Within DFT-PBEsol, the (11-20) facet of PdPt<sub>2</sub>Sr<sub>6</sub> (space group P-31m) (film thickness 11.0 Å) is found to have a work function φ of 2.53 eV.